formula; space group; case; theory; result
rhombohedral Cu2 Ga1 Sr1; R-3m, rhombohedral; +1% uniaxial strain along [0001], other dimensions held; DFT-r2SCAN; "density of electronic states g(E) within roughly 0.2 eV on either side of the Fermi level 0.445 states/eV per atom; average Fermi velocity 6.627 10⁵ m/s; energy difference ΔE with respect to the unstrained lattice 0.555 meV/atom; tension-positive uniaxial stress 0.996 GPa"
ScNbB4; P6/mmm; -; DFT-PBEsol; mean atomic volume 9.3 A^3/atom